Pt(MeCp)Me3 adsorbed on chlorinated rutile TiO2(110), with 2.6 terminal Cl and 2.6 bridging Cl per nm², undissociated, 0.87 molecules/nm² | r2SCAN+rVV10 | adsorbate net charge from Bader analysis 0.17 e | ΔE_vac on adsorption -0.69 eV
CN on Ni-terminated δ-Ni2Si(100) (b < a < c setting) with 8.6 SiCl nm⁻² preadsorbed, surface cell area 1.05 nm² | rev-vdW-DF2 (remark: the layer has a lower arrangement that the search missed) | q_ads (Bader) -0.61 e | work function change upon adsorption, ΔΦ 0.31 eV | top harmonic vibrational frequency of the adsorbed species 1936 cm-1
Pt(CH3)2(CO)2 adsorbed on Si-terminated PtSi(011) (axes b < a < c) precovered with 5.7 Cl per nm², surface cell area 1.58 nm² | rev-vdW-DF2 (remark: the surface itself rearranges) | q_ads (Bader) 0.01 e | work function change upon adsorption, ΔΦ 0.02 eV | top harmonic vibrational frequency of the adsorbed species 3042 cm-1
Co(Me-amd)2 adsorbed on Si-terminated CoSi2(111) precovered with 16.1 Si per nm², 1.49 nm² cell, Me-amd: N,N'-dimethylacetamidinate | rev-vdW-DF2 | q_ads (Bader) -1.38 e | work function change upon adsorption, ΔΦ -1.63 eV | top harmonic vibrational frequency of the adsorbed species 3070 cm-1
Hf(HCl)(NH2)Cl/HfN(100) with mixed Hf/N termination | rev-vdW-DF2 (remark: some starts fell apart, so it may be short-lived) | q_ads (Bader) -0.28 e | ΔΦ upon adsorption (1 adsorbate per 1.03 nm²) -0.21 eV | top harmonic vibrational frequency of the adsorbed species 3387 cm-1
Ru(dmpd)2 adsorbed on Ru(0001) precovered with 5.0 O per nm², 1.59 nm² cell, dmpd: 2,4-dimethylpentadienyl | rev-vdW-DF2 | q_ads (Bader) 0.07 e | work function change upon adsorption, ΔΦ -1.50 eV | top harmonic vibrational frequency of the adsorbed species 3105 cm-1
TaH(NH3)Cp2 adsorbed on N-terminated ε-TaN(10-11) | rev-vdW-DF2 (remark: an adsorbate's ring lies on the surface, and has nearly left its metal) | q_ads (Bader) -0.59 e | ΔΦ upon adsorption (1 adsorbate per 1.96 nm²) -1.02 eV | top harmonic vibrational frequency of the adsorbed species 3442 cm-1
CH3CCHC adsorbed on Rh(100) | rev-vdW-DF2 | q_ads (Bader) -0.41 e | ΔΦ upon adsorption (1 adsorbate per 1.16 nm²) -0.56 eV | top harmonic vibrational frequency of the adsorbed species 2997 cm-1
CF4 adsorbed on amorphous HfO2 (F: 6.7 nm⁻²), undissociated, 0.84 molecules/nm² | r2SCAN+rVV10 (remark: one small patch, and a learned potential made the glass; the surface is metastable, as it has a lower form) | adsorbate net charge from Bader analysis -0.02 e | ΔE_vac on adsorption -0.22 eV
RuCp2 adsorbed on Si(111), with one F on each top Si atom, coverage 0.87 per nm², intact | r2SCAN+rVV10 (remark: the gap nearly closes, so it's sensitive to the cell and method; an idealized termination) | adsorbate net charge from Bader analysis 0.15 e | ΔE_vac on adsorption -0.66 eV
CH3CH2CH on the (101) face of Al/Cu-terminated θ-CuAl2 | rev-vdW-DF2 | q_ads (Bader) -1.16 e | ΔΦ upon adsorption (1 adsorbate per 1.41 nm²) -0.21 eV | top harmonic vibrational frequency of the adsorbed species 3004 cm-1
Zr(CH3C(CH2)CH3)CpCl2 adsorbed on Al-terminated D023-ZrAl3(110) | rev-vdW-DF2 (remark: a bond is so stretched that an adsorbate may be little more than its pieces; some starts fell apart, so it may be short-lived) | q_ads (Bader) -1.94 e | ΔΦ upon adsorption (1 adsorbate per 2.45 nm²) -0.20 eV | top harmonic vibrational frequency of the adsorbed species 3156 cm-1
CO2 adsorbed on fluorinated rutile SnO2(110) with 4.7 terminal and 4.7 bridging F per nm², undissociated, 0.78 molecules/nm² | r2SCAN+rVV10 | adsorbate net charge from Bader analysis 0.00 e | ΔE_vac on adsorption -0.03 eV
aniline adsorbed on bare monoclinic ZrO2(001), undissociated, 0.93 molecules/nm² | r2SCAN+rVV10 (remark: the surface is metastable, as it has a lower form) | adsorbate net charge from Bader analysis 0.08 e | ΔE_vac on adsorption -0.74 eV
AlH(CH3)2 adsorbed on Al-terminated γ-TiAl(110) precovered with 3.7 CH3CH(CH3)O per nm², surface cell area 1.37 nm² | rev-vdW-DF2 (remark: an adsorbed state may be short-lived; the search may have missed a lower arrangement of the layer) | q_ads (Bader) -0.03 e | work function change upon adsorption, ΔΦ 0.37 eV | top harmonic vibrational frequency of the adsorbed species 2995 cm-1
SiCl2SiCl3* on Si-terminated HfSi(210) (cell axes b < c < a) | rev-vdW-DF2 (remark: some starts fell apart, so it may be short-lived) | q_ads (Bader) -0.91 e | ΔΦ upon adsorption (1 adsorbate per 1.07 nm²) 0.30 eV | top harmonic vibrational frequency of the adsorbed species 551 cm-1